DFT results

| compound | space group | system | theory | result |
|---|---|---|---|---|
| Na2Ti4O9 | P21/m | - | r2SCAN meta-GGA | energy of formation -3.07 eV/atom |
| HfW4C5 | P63/mmc | - | r2SCAN meta-GGA | volume 10.7 Å³/atom |
| BeTiN2 | P63mc | - | HSE06 hybrid DFT | computed band gap 2.22 eV |
| Ag2Cd3Al | P63/mmc | - | r2SCAN+rVV10 | net moment 0.00 μB/atom |
| Zr8TiNbZn2Sb4 | I-42m | - | r2SCAN meta-GGA | computed band gap 0.00 eV |
| Y3GeTe2 | I4/mmm | - | r2SCAN meta-GGA | density 5.81 g/cm³; energy above competing phases 57 meV/atom; cohesive energy 4.92 eV/atom; states at Fermi level 0.36 per eV per atom |
| KMg6Hf11Cd3ZnB30 | P31m | - | r2SCAN meta-GGA | density 7.15 g/cm³; energy above competing phases 59 meV/atom; cohesive energy 5.90 eV/atom; states at Fermi level 0.12 per eV per atom |
| LiInTe | P4/nmm | - | HSE06 hybrid DFT | computed band gap 0.93 eV |
| Rb2Sc2Te3S | R3m | - | r2SCAN+rVV10 | bulk modulus 39 GPa |
| AcNbO4 | Pnma | - | HSE06 hybrid DFT | energy of formation -3.24 eV/atom |
| Ca2HfO4 | Pbam | (110) facet | r2SCAN meta-GGA | surface energy 1.39 J/m2 |
| ZnSiTeO6 | P312 | - | r2SCAN meta-GGA | volume 10.2 Å³/atom |